Crystal; Case; Theory; Remark; Alloy formation energy referenced to the corresponding In6TeSe3S2 and Al6TeSe3S2 sheets [meV/atom]
In2Al4TeSe3S2; sheet; LDA; doubtful: it includes the strain energy of another functional's geometry; -16.94
In5AlTeSe3S2; sheet; SevenNet-0 (machine-learned potential); doubtful: the cell and its end members may not have kept one structure; -1.468
Al5InTeSe3S2; sheet; SevenNet-0 (machine-learned potential); doubtful: the cell and its end members may not have kept one structure; 0.125